Computed values

crystal	space group	system	method	ε_⊥ (normal to the (0001) plane) [%]
cesium thulium sulfide (CsTmS2)	R-3m, rhombohedral	(0001) plane strained biaxially by -1%	DFT-PBEsol	0.666
SrCu2GeSb2	P-3m1, trigonal	(0001) plane strained biaxially by -2%	DFT (r2SCAN)	3.521
indium gallium aluminum antimonide (InGa4Al2Sb7)	R3m, rhombohedral	(0001) plane strained biaxially by -1.5%	DFT (r2SCAN)	0.757
niobium molybdenum telluride (NbMoTe4)	P-3m1, trigonal	(0001) plane strained biaxially by -1%	r²SCAN+rVV10	0.609
lanthanum titanium oxide (La4Ti3O12)	R-3, rhombohedral	(0001) plane strained biaxially by -0.8%	DFT (r2SCAN)	0.651
zirconium iridium antimonide (Zr6IrSb2)	P-62m, hexagonal	(0001) plane strained biaxially by -2.4%	DFT (r2SCAN)	2.542
InGa7Se5S3	P3m1	-1.5% biaxial strain in the (0001) plane	HSE06+D3	0.437
InAl5P3Sb3	P3m1, trigonal	(0001) plane strained biaxially by +0.8%	DFT (r2SCAN)	-0.397